First-principles data

PBEsol + Kubo-Greenwood predicts that randomly distributed Mo_Rh substitutional defects in Rh in Fm-3m, #225 (5.8 defects per 100 lattice sites, static lattice, directionally averaged) has a residual (zero-temperature) resistivity of 11.9 μΩ·cm and a ρ_res/c (c = defect concentration) of 2.1 μΩ cm per % of sites. LDA + Kubo-Greenwood on PBEsol geometries predicts that randomly distributed Cl_Cu substitutional defects in Cu in Fm-3m, #225 (5.8 defects per 100 lattice sites, static lattice, directionally averaged) has a residual (zero-temperature) resistivity of 50.7 μΩ·cm and a ρ_res/c (c = defect concentration) of 8.8 μΩ cm per % of sites. PBEsol + Kubo-Greenwood gives Ru₃₆Si₂₄O₄₀ with an amorphous structure (melt-quenched, static structure) (remark: the same calculation in r2SCAN missed its lab check on glasses; the true value may be far higher, owing to localization; glasses richer in Si come out far too low; its elements have begun to separate, so it may depend on the cell's size; a learned potential made the glass) a residual electrical resistivity ρ_res of 472 μΩ·cm. LDA + Kubo-Greenwood on PBEsol geometries predicts that randomly placed Pt atoms on Ti sites in TiSi2 in Fddd (11.9 per 100 lattice sites, or 36% of the Ti sites, atoms at rest, averaged over directions) (remark: many defects may have changed form on relaxing; a cell changed shape, which a film might not allow) has a residual (zero-temperature) resistivity of 218 μΩ·cm and a ρ_res/c (c = defect concentration) of 18 μΩ cm per % of sites. PBEsol + Kubo-Greenwood gives randomly distributed F_C substitutional defects in WC in P-6m2, #187 (11.8 defects per 100 lattice sites, i.e. 24% of the C sublattice, static lattice, directionally averaged) (remark: many defects may have changed form on relaxing) a residual (zero-temperature) resistivity of 258 μΩ·cm and a ρ_res/c (c = defect concentration) of 22 μΩ cm per % of sites. PBEsol + Kubo-Greenwood predicts that randomly distributed Ag_Al substitutional defects in Al in Fm-3m, #225 (5.8 defects per 100 lattice sites, static lattice, directionally averaged) has a residual (zero-temperature) resistivity of 5.2 μΩ·cm and a ρ_res/c (c = defect concentration) of 0.90 μΩ cm per % of sites. LDA + Kubo-Greenwood on PBEsol geometries gives amorphous Ru45Al30C25 (melt-quenched, atoms at rest) (remark: the same calculation in r2SCAN missed its lab check on glasses; some light atoms bonded to each other; a learned potential made the glass) a residual electrical resistivity ρ_res of 262 μΩ·cm. PBEsol + Kubo-Greenwood predicts that randomly distributed Sb_Mo substitutional defects in Mo in Im-3m, #229 (3.0 defects per 100 lattice sites, static lattice, directionally averaged) has a residual (zero-temperature) resistivity of 23.1 μΩ·cm and a ρ_res/c (c = defect concentration) of 7.7 μΩ cm per % of sites.